Q: What does HSE06 give for a regular O atom near the interface of SiO2 on Si0.75Ge0.25(001) strained to Si (0.5 Å into the amorphous SiO2 from interface 2, total charge +1, reaction: H in a bond of the channel → H on the interface's O) (remark: one path at one site in one model; an end point may not be fully relaxed; the reactants have a lower arrangement; not checked against measurements)?
A: The reaction energy (negative = exothermic) is 0.10 eV.